Within HSE06 (relaxed in HSE06), amorphous indium gallium zinc oxide (In:Ga:Zn = 1:3:2 in atomic ratio) with interstitial hydrogen (remark: a learned potential made the glass; not checked against measurements; the RPA puts such levels lower in energy) is found to have a standard deviation over samples of the transition level (+1/-1, between each charge's most stable site, counting only the hydride at -1) of 0.14 eV.
zinc at the (11$\bar{2}$3)[1$\bar{1}$00] symmetric tilt grain boundary in hcp ruthenium (1 solute atom per 0.83 nm²) was studied in RPBE (remark: the same calculation in r2SCAN missed its lab check), where its segregation energy from a substitutional site in bulk Ru (negative if bound) (most stable site) equals -0.90 eV.
Within PBEsol on HSE06 geometries, Al on Si's site next to interstitial Fe in diamond cubic Si [Fd-3m] (charge +1, spin 2, about Cs symmetry, nucleus: Si with 4 Si at 2.34 to 2.41 Å and 1 Fe at 2.47 Å, 2.47 Å from the atom with the most spin, mean of 2 alike) (remark: the isotropic part lacks core polarization) is found to have an isotropic ²⁹Si hyperfine coupling a of 1.96 MHz and an axial ²⁹Si hyperfine coupling b (A∥ = a + 2b) of 1.09 MHz.
The complex formed by As at the Si position and an O monovacancy in quartz (SiO$_2$) [P3$_2$21, #154] (charge 0, spin 1/2, about C1 symmetry, nucleus: O with 1 Si at 1.62 Å and 1 As at 1.77 Å, 3.42 Å from the atom with the most spin) was studied in hybrid DFT (HSE06), where its isotropic ¹⁷O hyperfine coupling a equals 12.2 MHz, its axial ¹⁷O hyperfine coupling b (A∥ = a + 2b) equals -2.25 MHz, its quadrupole coupling eQVzz/h of ¹⁷O equals -7.34 MHz, its field-gradient asymmetry η equals 0.24, its net spin on the atom (in its Voronoi cell) equals 0.008 electrons and its net s spin on the atom (in its PAW sphere) equals -0.001 electrons.
Within transition-state theory on HSE06-D3(BJ)//r²SCAN+rVV10, MoCl5 adsorbed on a full inhibitor layer of 1,2,4-triazole (bound by triazole + NH2* → C2H2N3* + NH3; 3.4 per nm²) on amorphous Si3N4 with 4.3 NH2 and 4.3 NH per nm² (1.16 nm² cell, gas at 10 Pa) (remark: not checked against measurements; one patch of a glass that a learned potential made; the slab has a lower form; with estimated vibrations) is found to have a log10 of the equilibrium fractional coverage by the intact molecule, ignoring reactions (400 °C) of -3.7.
the gas-phase reaction Sn(dmae)2 → Sn(dmae) + dmae (dmae: 2-dimethylaminoethoxo) was studied in a collision-limit estimate on r²SCAN-D4//PBE0-D3(BJ) (remark: not checked against measurements), where its log10 of an upper bound on the high-pressure rate constant in s⁻¹ (200 °C) equals -17.5, its log10 of an upper bound on the high-pressure rate constant in s⁻¹ (300 °C) equals -10.7 and its log10 of an upper bound on the high-pressure rate constant in s⁻¹ (400 °C) equals -5.9.
the dissociation of GaF$_2$Br into GaF$_2$ and Br in the gas phase was studied in ωB97M-V//ωB97X-D3(BJ) (remark: not checked against measurements), where its bond dissociation energy at 0 K equals 3.46 eV.
Within DFT (r2SCAN), an extra Mg atom in amorphous SiO2 of low density (charge +2, mean over cells) (remark: the glass is a bond-switching model) is found to have a Bader charge of Mg (at the transition state of migration) of 1.80 e, a net spin moment (at the transition state of migration) of 0 μB, a distance from Mg to its nearest atom (at the transition state of migration) of 1.99 Å and a strain energy of the glass (at the transition state of migration) of 2.17 eV.
Within r²SCAN+rVV10, a w-GaN(0001) capacitor (Mo(110) electrodes, shorted, V = 0) (8 cation planes thick, bcc Mo strained to fit the film, abrupt single-domain model, at the interface that the polarization points toward) (remark: not checked against measurements; the film reconstructed here) is found to have a distance from the film's outermost cations to the electrode's first plane of 2.47 Å, a buckling of the electrode's first plane of 0.16 Å, a Bader charge of the nearer half of the electrode of 0.41 e/nm², a mean Bader charge of the film's outermost N of -1.56 e and a greatest height of the film's N beyond its outermost cations of -0.69 Å.
Within scalar-relativistic CCSD(T), an isolated pair of neutral Y and Te atoms (lowest electronic state found, relative to the separate atoms) (remark: not checked against measurements; less sure, as one determinant describes the pair poorly) is found to have an interaction energy (1.5 Å apart) of 39.01 eV.
Within DFT (PBEsol), the band of the bend of NH bonded to three Al (the highest in wavenumber of 4 such; one mode per cell) at the reacting site after the step N-H* + SiMe3(NMe2) → N-SiMe3* + HNMe2 on AlN(10$\bar{1}$0) surface with each top-layer Al capped by one NH$_2$ and each top-layer N by one H (0.9 nm² per periodic cell) (remark: the product may have lower forms) is found to have a harmonic wavenumber of 1037 cm-1.
YMgCu4 [F-43m] (r2SCAN structure) was studied in hybrid DFT (HSE06), where its ballistic conductance per area (across the (001) plane) equals 0.535 ×10¹⁵ S/m², its ballistic conductance per area (across the (110) plane) equals 0.592 ×10¹⁵ S/m² and its ballistic conductance per area (across the (111) plane) equals 0.600 ×10¹⁵ S/m².
Within LAK on r²SCAN geometries, a Ga atom (neighbours O at 1.80, 1.80, 1.88 and 1.91 Å; nearest metal Zn at 2.97 Å; 2.62 Å from the defect) at an O vacancy (charge +2; the missing O was bonded to 2 In and 1 Ga; nearest metals In at 2.1 Å, In at 2.5 Å, Ga at 2.6 Å, Ga at 3.2 Å and Zn at 3.6 Å) in amorphous InGaZnO4 of low density (5.53 g/cm³) (remark: such values missed their lab check; a learned potential made the glass; includes a lasting rearrangement of the glass) is found to have a quadrupole coupling C_Q of ⁷¹Ga of -27.7 MHz and a field-gradient asymmetry η of 0.74.
The reaction O-H* + MoCp2H2 → O-MoH2(C5H5)* + CpH (MoCp2H2 = bis(cyclopentadienyl)dihydridomolybdenum) at a full inhibitor layer of (dimethylamino)trimethylsilane (bound by SiMe3(NMe2) + H* → SiC3H9* + C2H7N; 2.7 per nm²), less one molecule per cell, on amorphous Al2O3 with 7.2 OH per nm² (1.11 nm² cell, gas at 10 Pa) was studied in transition-state theory on r²SCAN+rVV10 (remark: not checked against measurements; one patch of a glass that a learned potential made; the slab has a lower form; with estimated vibrations), where its Arrhenius activation energy of the reaction from the adsorbed state (250 °C) equals 2.15 eV, its log10 of the prefactor of the reaction from the adsorbed state in s⁻¹ (250 °C) equals 12.3, its log10 of the rate constant of the reaction from the adsorbed state in s⁻¹ (250 °C) equals -8.5, its log10 of the reverse rate constant in s⁻¹ (250 °C) equals 5.9 and its log10 of the reaction probability per collision (250 °C) equals -18.1.
Within DFT (r2SCAN), fcc Cu(110) roughened by a half-monolayer strip of its own atoms between two straight steps (step-step distance approx. 14.3 Å, in-plane cell area 72 Å²) (remark: not checked against measurements) is found to have a fraction of reflected electrons that keep their in-plane wavevector of 0.39 and a fraction of electrons reflected into another band of 0.00.
Within ωB97M-V/SMD//B3LYP-D4, the second intermediate in the aqueous cleavage of the Si-C bond of SiF3-CH3 (a cluster model of a low-k organosilicate) by water (helped by ethylenediamine) (3 further explicit waters, etchant at 1 mol/L, associative path; at this point: adduct) is found to have a Si-C Wiberg bond order (bond to the leaving group) of 0.70, an intrinsic atomic orbital charge on the central Si of 1.82 e and an intrinsic atomic orbital charge on the leaving C of -0.92 e.
an adlayer of NH3 on Si-terminated NbSi2(10-12) (1.53 nm² cell) was studied in rev-vdW-DF2 (remark: not checked against measurements; the surface itself rearranges; at best metastable in rev-vdW-DF2), where its mean adsorption energy per adsorbate (negative if bound) (4.6 per nm²) equals -0.52 eV.
Within PBE0-D3(BJ), the gas-phase reaction Mg(iPr)Cl → MgCl + iPr is found to have a Mg-C distance to the leaving ligand in the reactant of 2.099 Å, a total Wiberg-Mayer bond order to the leaving ligand of 0.56, a relaxed force constant of the bond that breaks of 149 N/m, a Bader charge on the leaving ligand in the reactant of -0.71 e and an electronic dissociation energy to unrelaxed fragments of 244 kJ/mol.
W single atom on free-standing 1L 1H-MoS$_2$ with an opposite-face S divacancy at minimum separation, at 4% biaxial tensile strain was studied in r²SCAN+rVV10 (remark: not checked against measurements; assumes that the spin changes freely), where its barrier to pass through the sheet from where it lands equals 1.79 eV.
Within r²SCAN-D4//ωB97X-D3(BJ), gaseous MoCpF⁺ (quartet, cation of: (cyclopentadienyl)fluoromolybdenum) (remark: the doublet is spin-contaminated, so the true gap may differ much) is found to have an electronic energy of the doublet relative to the quartet of 0.37 eV.
Within transition-state theory on optB88-vdW//r²SCAN+rVV10, Ge2H6 adsorbed on Cl-terminated Si$_{0.5}$Ge$_{0.5}$(100)-(2×1) (one Cl per dimer atom) (1.22 nm² supercell, gas pressure 10 Pa) (remark: not checked against measurements; a lower, reacted state exists; one random arrangement of the alloy) is found to have a log10 of the equilibrium fractional coverage by the intact molecule, ignoring reactions (250 °C) of -8.9.
The reaction H* + H* → H2(g) (recombinative desorption) at the two atoms of one dimer (Si-H and Si-H) on otherwise clean Si(001)-(2×1) with one P substituent in the nearest equivalent top site unbonded to the site (in-plane supercell area 2.36 nm²) was studied in rev-vdW-DF2//r²SCAN+rVV10 (remark: not checked against measurements), where its reaction energy (to the separated products) equals 1.87 eV, its reaction energy (to the adsorbed products, before desorption) equals 1.80 eV and its desorption energy of the gaseous product equals 0.07 eV.
Within optB88-vdW//rev-vdW-DF2, Al(C$_2$H$_5$)$_2$(acac) on Al/Ir-terminated IrAl(110) (acac: acetylacetonate) (remark: the same calculation in rev-vdW-DF2 missed its lab check on binding energies; a bond is so stretched that an adsorbate may be little more than its pieces) is found to have a harmonic free energy of adsorption at 10 Pa (200 °C) of -0.06 eV, a harmonic free energy of adsorption at 10 Pa (300 °C) of 0.32 eV and a harmonic free energy of adsorption at 10 Pa (400 °C) of 0.70 eV.
wurtzite-structure AlN containing 8.33 at.% calcium and 8.33 at.% germanium relative to total cations (no applied stress, one quasirandom Al$_{40}$Ca$_4$Ge$_4$N$_{48}$ supercell, lowest-energy route found for polarity inversion of 48 f.u., path unconstrained) was studied in HSE06 on r²SCAN+rVV10 geometries (remark: not checked against measurements), where its switching barrier equals 76.1 meV per formula unit.